DFT results

r2SCAN shifted to the HSE06 gap gives monoclinic Sb4O5Br2 (space group P21/c, no. 14) a photon energy hν at the 1 per micron onset of direct absorption of 3.77 eV, a theoretical optical absorption onset relative to E_g of 0.52 eV, a photon energy hν at the 10 per micron onset of direct absorption of 4.00 eV, a coefficient of direct absorption for 589 nm light of 0.00 per μm and an ideal solar cell efficiency for a 0.5 μm thick absorber with direct absorption only of 0.3 %.
r2SCAN shifted to the HSE06 gap predicts that monoclinic BaTi(AsO4)2 (space group C2/m, no. 12) has a photon energy hν at the 1 per micron onset of direct absorption of 4.81 eV, a theoretical optical absorption onset relative to E_g of 0.46 eV, a photon energy hν at the 10 per micron onset of direct absorption of 5.11 eV, a coefficient of direct absorption for 589 nm light of 0.00 per μm and an ideal solar cell efficiency for a 0.5 μm thick absorber with direct absorption only of 0.0 %.